* TiWCu, thin (100)-oriented layer, ca. 8 Å thick, in the ordered crystal's own setting, outermost Cu sites occupied by Pt: DFT-PBEsol electronic density of states near the Fermi level (within about 0.2 eV) 0.887 states/eV per atom
* orthorhombic Ca2NiCuSn4 [Amm2, #38]: DFT (LDA) electronic density of states near the Fermi level (within about 0.2 eV) 0.385 states/eV per atom
* tetragonal Ta3W4 [I4/mmm, #139]: DFT-PBEsol electronic density of states near the Fermi level (within about 0.2 eV) 0.515 states/eV per atom, Voigt–Reuss–Hill shear modulus 121.5 GPa, VRH Young's modulus 316.7 GPa, C11 456.3 GPa, C12 185.1 GPa, C13 182.5 GPa
* (101)-oriented tetragonal CaFe2Si2 surface [I4/mmm, #139], 10.8 Å thin film: DFT-PBEsol electronic density of states near the Fermi level (within about 0.2 eV) 0.735 states/eV per atom, spin polarisation of the electronic states near the Fermi level -26.56 %, maximum local spin moment 1.366 μB
* rhombohedral TiCuAl2 [R-3m, #166]: DFT-PBEsol electronic density of states near the Fermi level (within about 0.2 eV) 0.760 states/eV per atom
* Au3Ag3Al2 [P-62m], (10-10) surface, 18.8 Å film: DFT-PBEsol electronic density of states near the Fermi level (within about 0.2 eV) 0.282 states/eV per atom
* (101)-oriented tetragonal Mo2Pd3 surface [I4/mmm, #139], 8.1 Å thin film: vdW-DF3-opt2 electronic density of states near the Fermi level (within about 0.2 eV) 1.092 states/eV per atom
* (10-11)-oriented rhombohedral Ta6Ni7 surface [R-3m, #166], 4.1 Å thin film: hybrid DFT (HSE06) electronic density of states near the Fermi level (within about 0.2 eV) 0.772 states/eV per atom
* (100)-oriented tetragonal SrIrBN surface [P4/nmm, #129], 16.9 Å thin film: hybrid DFT (HSE06) electronic density of states near the Fermi level (within about 0.2 eV) 0.264 states/eV per atom
* Au2Cu [I4/mmm], (001) surface, 11.0 Å film: DFT (r2SCAN) electronic density of states near the Fermi level (within about 0.2 eV) 0.244 states/eV per atom
* (010)-oriented orthorhombic Au3In2Bi surface [Cmcm, #63], 7.7 Å thin film: DFT (LDA) electronic density of states near the Fermi level (within about 0.2 eV) 0.542 states/eV per atom
* orthorhombic ordered LaGa0.5Al2.5 [Amm2, #38]: N12 (remark: doubtful) electronic density of states near the Fermi level (within about 0.2 eV) 0.317 states/eV per atom
* MgLaZnIn2 [I-4m2]: hybrid DFT (HSE06) electronic density of states near the Fermi level (within about 0.2 eV) 0.234 states/eV per atom
* tetragonal ZrTiAg [P4/nmm, #129]: DFT (r2SCAN) electronic density of states near the Fermi level (within about 0.2 eV) 0.767 states/eV per atom
* (0001)-oriented trigonal Au6GeBi2 surface [P-3m1, #164], 5.8 Å thin film: HSE03 (remark: doubtful) electronic density of states near the Fermi level (within about 0.2 eV) 0.312 states/eV per atom
* Y2SiSe [I41/amd], (110) surface, 8.1 Å film: r2SCAN+SOC (remark: doubtful) electronic density of states near the Fermi level (within about 0.2 eV) 0.337 states/eV per atom